With GGA-PBEsol, we obtain for NaCl-type rubidium hydride a GH of 9.11 GPa, an E_Hill of 21.96 GPa, an elastic stiffness c11 of 28.12 GPa, an elastic stiffness c12 of 4.55 GPa and an elastic stiffness c44 of 7.67 GPa.